Simulation summary

C impurity in a Σ7 [-111](321) symmetric tilt boundary of FCC Rh, interstitial solute, areal density 1.23 nm⁻²
functional: r²SCAN
minimum C-Rh distance: 1.95 Å
q_Bader(C solute): -0.52 e
normal expansion relative to the clean grain boundary: 0.09 Å